Computed values

Calculations on the reaction C4H9S* + H2O → BuSH + OH* at a full inhibitor layer of butanethiol (bound by BuSH → C4H9S* + ½ H2; 6.1 per nm²) on bare Co(0001) (1.47 nm² cell, gas at 10 Pa) with transition-state theory on r2SCAN+rVV10 (remark: this method missed its lab check on layers' densities and losses; a higher saddle may lie on the way) yield a base-10 logarithm of the reverse rate coefficient in s⁻¹ at 250 °C of 12.1 and a log10 of the reactive sticking coefficient at 250 °C of -16.0.
Calculations on the etch step (*O)2SiF2 + H2O(g) + H2O(g) → (*O)SiF2(OH) + *OH + H2O(g) (H2O breaking the Si-O back bond, with a second H2O as the proton's relay; once the site has reacted with 1 HF) on α-cristobalite SiO2 cut along the (101) plane and hydroxylated to 4.9 Q³ Si–OH groups per nm² (in-plane cell area of 1.63 nm²) with RPBE//r2SCAN+rVV10 (remark: r2SCAN+rVV10 missed its lab check on barriers; a higher saddle may lie on the way; the saddle covers only a later part of the step; the saddle covers only part of the step) yield a ΔE‡ relative to the adsorbed reactants of 1.15 eV, an energy of the transition state with respect to the infinitely separated reactants of 0.56 eV, an energy barrier for the back reaction from the adsorbed product complex of 0.56 eV and an overall E_a (max. rise from any state to a later one, incl. desorption) of 1.15 eV.
Calculations on an H atom (neighbours Ga at 1.59 Å (which has 3 O), Ga at 1.99 Å (5 O); nearest O at 2.46 and 2.62 Å) at an O vacancy holding one H (charge +1; as H on metal; the missing O was bonded to 3 Ga; nearest metals Ga at 1.8 Å, Ga at 2.0 Å, Ga at 2.1 Å, Ga at 2.8 Å and Ga at 3.4 Å) in amorphous InGaZnO_x (In/Ga/Zn molar ratio 1/4/1) with HSE06 on r2SCAN geometries (remark: such values missed their lab check, which had only other elements; a learned potential made the glass) yield an electric quadrupole coupling constant C_Q of the ²H nucleus of 0.085 MHz and a quadrupolar asymmetry parameter η_Q of 0.20.
With scalar-relativistic PBE0, we obtain for an isolated Ar⁰–Fe⁰ atom pair (lowest-energy electronic solution found, vs. two non-interacting atoms) (remark: not checked against measurements) a pair potential V(r) at r = 0.2 Å of 8916.8 eV, a pair potential V(r) at r = 0.25 Å of 5580.0 eV, a pair potential V(r) at r = 0.3 Å of 3646.0 eV, a pair potential V(r) at r = 0.35 Å of 2451.2 eV, a pair potential V(r) at r = 0.4 Å of 1700.5 eV and a pair potential V(r) at r = 0.45 Å of 1222.1 eV.
Calculations on one impact of a neutral 25 eV Ar atom on Br-passivated 2×1 Si(100) surface with each dimer atom capped by a single Br (incident along the normal, aimed at a point 0.1 Å from the highest Si atom, on a line that passes 0.77 Å from Br 2.1 Å above the top and 0.10 Å from Si at the top, slab at 0 K) with r2SCAN molecular dynamics (remark: not checked against measurements; one trajectory, not a mean) yield a reflected Ar kinetic energy of 4.70 eV, an E_out/E_in for reflected Ar of 18.8 %, an Ar reflection angle (from the surface normal) of 28 degrees and a scattering angle of reflected Ar relative to the incident direction of 152 degrees.
With r2SCAN+rVV10, we obtain for aniline adsorbed on fluorinated monoclinic HfO2(-111), with 18.3 F per nm² (coverage 0.76 × 10¹⁴ cm⁻², molecular state) (remark: the surface is metastable, as it has a lower form; a bond of the surface opens) a shortest interfacial N-Hf bond, adsorbate N to substrate Hf of 2.36 Å, a minimum H-bond length, adsorbate N-H···F (H···acceptor distance) of 2.02 Å, a largest change in C-N bond length on adsorption of 0.065 Å, a largest change in N-H bond length on adsorption of 0.017 Å and a largest C-C bond length change, adsorbed minus free molecule of -0.010 Å.
Calculations on the reaction [C2HN3]H* + RuO4 → [C2HN3]ORuO2(OH)* at a full inhibitor layer of 1,2,4-triazole (bound by triazole + NH2* → C2H2N3* + NH3; 3.4 per nm²), less one molecule per cell, on amorphous Si3N4 with 4.3 NH2 and 4.3 NH per nm² (1.16 nm² cell) with rev-vdW-DF2//r2SCAN+rVV10 (remark: not checked against measurements; its edge-sharing tetrahedra may be unusually reactive; one patch of a glass that a learned potential made; the slab has a lower form) yield an energy of the transition state with respect to the separated reactants of 0.61 eV, a transition-state energy relative to the adsorbed state of 1.13 eV and a reaction energy before product desorption, relative to the separated reactants of -1.19 eV.
Calculations on the aqueous cleavage of the Si-O bond of Si(OH)2-O in the ring Si(OH)2O(SiH2O) (a cluster model of strained SiO2) by water (extra explicit H2O: 3, medium: pure water, mechanism: associative) with PBE0-D3(BJ)/SMD//B3LYP-D4 (remark: this method missed its lab check; in ωB97M-V/SMD it lies below a neighboring minimum, so is no barrier from that side) yield a ΔG of TS2 vs. separated reactants (H transfer, 25 °C) of 6.1 kJ mol⁻¹.
With CCSD(T)//ωB97X-D3(BJ), we obtain for gas-phase MoF6 fragmenting into MoF5 and atomic fluorine (remark: not checked against measurements; some of this molecule's thresholds have a large triples correction) a bond strength (BDE, 0 K) of 3.70 eV.
Calculations on the process e⁻ + Ga(CF3)2 → Ga(CF3) + CF3⁻ (dissociative attachment, gas phase) with r2SCAN-D4//ωB97X-D3(BJ) (remark: not checked against measurements) yield a 0 K thermochemical threshold energy of -0.30 eV.
With r2SCAN+rVV10, we obtain for diffusion of Mo atoms in bulk Mo (remark: the same calculation in r2SCAN missed its lab check) an activation energy for diffusion (including any defect formation energy) of 4.57 eV.
Calculations on Pt_4 cluster on monolayer MoS2 (lowest-energy structure found, unreacted with the surface) with rev-vdW-DF2 (remark: the same calculation in r2SCAN+rVV10 missed its lab check) yield an energy gain per atom on clustering of isolated adatoms (positive if clustering is favorable) of 0.86 eV, a reaction energy for cluster(N) → cluster(N−1) + isolated adatom, all adsorbed of 1.83 eV, a ΔE per atom relative to bulk metal of 1.96 eV and a dissociation energy into adsorbed 2-atom and 2-atom clusters of 2.84 eV.